At the Boltzmann equation in r2SCAN level, RbScO2 (R-3m, No. 166) shows a Wigner coherence term as a fraction of the total lattice thermal conductivity at 300 K (r2SCAN, Boltzmann transport) of 2.23 %, a κ_L anisotropy (max/min) at 300 K from the r²SCAN phonon BTE of 1.60, a lowest directional κ_L at 300 K (r2SCAN, phonon BTE) of 6.13 W/mK, a r2SCAN Boltzmann-equation mean phonon linewidth relative to frequency at 300 K of 2.55 % and an avg. lattice thermal conductivity (LTC) at 300 K with the r2SCAN meta-GGA of 8.58 W/mK.
At the r²SCAN level, Mn8Co (I4/mmm, No. 139) shows a theoretical band gap of 0.00 eV.